Calculated properties

Crystal & Symmetry & System & Functional & Remark & Substitution energy [eV] \\
\hline
orthorhombic NiGe & Pnma, orthorhombic & As$_{Ge}$, on 1 of 16 sublattice sites & MACE-MPA-0 (machine-learned potential) & - & 0.03 \\
aluminum tantalum oxide AlTaO$_{4}$ & Cmmm, orthorhombic & W$_{Ta}$, on 1 of 4 sublattice sites & DFT-r2SCAN & doubtful: it includes the strain energy of another functional's geometry & 3.23 \\
CaBe2Ge2 & P4/nmm & Zr substituting for Ca, 1 in 8 & RPBE & doubtful: it includes the strain energy of another functional's geometry & 0.97 \\
hafnium zirconium carbide HfZrC & Pmn2$_{1}$, orthorhombic & Y$_{Hf}$, on 1 of 8 sublattice sites & PET-MAD-S 1.6 (machine-learned potential) & - & 1.06 \\
tetragonal ZnF$_{2}$ & - & Au$_{Zn}$, on 1 of 8 sublattice sites & DFT-r2SCAN & - & 5.57 \\
platinum palladium silicide PtPdSi & I$\bar{4}$m2, tetragonal & Co$_{Pt}$, on 1 of 8 sublattice sites & DFT-PBEsol & doubtful & 0.84 \\
intermetallic TiW$_{2}$ & P$\bar{3}$m1, trigonal & Nb$_{Ti}$, on 1 of 9 sublattice sites & PET-OMAD-S (machine-learned potential) & - & 0.18 \\
PtNiCuAl3 & R3m & Sn substituting for Al (next to 3 Al, 3 Cu, 3 Ni and 1 Pt), 1 in 12 & DFT-PBEsol & - & 0.22 \\
ordered PtTe$_{1.75}$S$_{0.25}$ & P3, trigonal & Br$_{Te}$ (site 2 of 3), on 1 of 21 sublattice sites & rVV10 & - & 0.30 \\
BiTaN$_{2}$S & P$\bar{6}$m2, hexagonal & Pb$_{Bi}$, on 1 of 6 sublattice sites & DFT-PBEsol & - & 0.25 \\
WMoS3Se & R3m & As substituting for Se, under -1.5% of biaxial strain in the (0001) plane (on the ordered crystal's own axes), 1 in 4 & rSCAN & doubtful: it includes the strain energy of another functional's geometry & 1.69 \\
Mg$_{2}$TiGeO$_{6}$ & R3, rhombohedral & Bi$_{Mg}$ (site 1 of 2), on 1 of 8 sublattice sites & DFT-r2SCAN & doubtful: it includes the strain energy of another functional's geometry & 6.51 \\
Sc2O2Se & I4/mmm & I substituting for Se, 1 in 5 & PET-OMAD-S (machine-learned potential) & - & 0.73 \\
Sb$_{2}$SeTe$_{2}$ & R3m, rhombohedral & Si$_{Sb}$ (next to 3 Se and 3 Te), on 1 of 14 sublattice sites & PET-OMat-S+D3(BJ) (machine-learned potential) & - & 0.42 \\
In2Ga4PSb5 & Pm & Ge substituting for Sb (site 2 of 5), 1 in 10 & PET-MAD-S 1.6 (machine-learned potential) & - & 0.44 \\
GeSb$_{2}$STe$_{3}$ & R3m, rhombohedral & Au$_{Ge}$, on 1 of 4 sublattice sites & rVV10 & - & 0.73 \\